DD-r2SCANH with spin-orbit coupling run on Bi2K3SbSe6 [No. 12] finished: difference between the lowest direct and fundamental band gaps (E_dir − Eg) in DD-r2SCANH = 0.08 eV